When the gas-phase oxidative addition MoCp2 + CH3OH → MoH(CH3O)Cp2 is calculated with transition-state theory with Eckart tunneling on r2SCAN-D4//ωB97X-D3(BJ) (remark: the same calculation in ωB97M-V missed its lab check on rates; needs a change of spin, so may be far slower; may be far slower at low pressure), the log10 of the HPL rate coefficient (cm³ molecule⁻¹ s⁻¹) on the singlet PES at 100 °C is -19.2, the log10 of the HPL rate coefficient (cm³ molecule⁻¹ s⁻¹) on the singlet PES at 200 °C is -18.5, the log10 of the HPL rate coefficient (cm³ molecule⁻¹ s⁻¹) on the singlet PES at 300 °C is -17.9 and the log10 of the HPL rate coefficient (cm³ molecule⁻¹ s⁻¹) on the singlet PES at 400 °C is -17.4.